First-principles data

* ordered Hf0.5Ti0.5S2 in P21, (001)-oriented surface, 12.2 Å film: DFT-HSE06 surface formation energy 0.97 J/m2
* Pd2Si in P31m, Ga substituting for Pd (11-fold site), 1 in 18: DFT-HSE06 density of states N(E) averaged over approximately E_F ± 0.4 eV 0.149 states/eV per atom
* Cu8In in I4/mmm, (100) surface, 3.9 Å film: PET-OMat-S (machine-learned potential) surface formation energy 1.59 J/m2
* Sn2CdBeAs4 in I-4, Sn-site Si (Si_Sn) (site 2 of 2), 1 in 8: DFT-r2SCAN lattice parameter a 5.824 Å, lattice constant c 11.61 Å, average bond length at the dopant site (4 nearest neighbors) 2.388 Å, ΔV_atom/V_atom -2.074 %
* Zr4AsN2S in P-6m2, (11-20)-oriented surface, 8.4 Å film: DFT-HSE06 (remark: doubtful: it includes the strain energy of another functional's geometry) surface formation energy 1.77 J/m2
* WNb2S4Se2 in Cm, sheet, 2 layers: BEEF-vdW density of states N(E) averaged over approximately E_F ± 0.2 eV 0.695 states/eV per atom
* AlPSiS, neutral S-on-P antisite in a sheet, 48-atom cell: vdW-DF-cx (remark: doubtful: the cell's symmetry or starting geometry may have kept it from a lower structure) work function 4.44 eV
* Ba2CaTaO6 in C2/m: DFT-r2SCAN volume 15.4 Å^3/atom
* VNi12Ga3 in P4/mmm: MACE-MPA-0 (machine-learned potential) bulk modulus 185 GPa
* Zn4Cd3S7 in Cm, neutral Zn vacancy (V_Zn) (site 2 of 4), 28-atom cell, from the pure elements: SevenNet-l3i5+D3(BJ) (machine-learned potential) formation energy E_f 3.82 eV
* GaIn6Mg5 in Immm, (001)-oriented surface, 20.2 Å film: DFT-HSE06 work function 3.97 eV
* FePt2Ni in P4/mmm, V substituting for Ni, 1 in 8: DFT-r2SCAN (remark: doubtful) density of states N(E) averaged over approximately E_F ± 0.4 eV 0.630 states/eV per atom, spin polarisation near the Fermi level -55.07 %, net spin magnetization integrated over the cell 37.53 μ_B, largest local magnetic moment (spin contribution) 3.491 μ_B
* A15 iron, (001)-oriented surface, 9.4 Å film: DFT-HSE06 total magnetic moment per atom 2.95 Bohr magnetons per atom
* Zr3IrN in Cmcm, neutral Zr vacancy (15-fold site), 30-atom cell, from the pure elements: r2SCAN+SOC (remark: doubtful: it includes the strain energy of another functional's geometry) formation energy E_f 4.05 eV
* Rb2Na3Br5 in C2/m, (010) surface, 4.5 Å film: DFT-PBEsol electron affinity χ 1.67 eV
* PdSnS4 in P2/m, Ag substituting for Pd, 25% Ag: DFT (LDA) calculated energy gap between occupied and unoccupied states 0.000 eV